formula & space group & theory & density of states within about 0.4 eV of the Fermi level [states/eV per atom] \\
\hline
Nb-Zn-In compound Nb3ZnIn2 & P4/mmm, No. 123 & PBEsol & 0.494 \\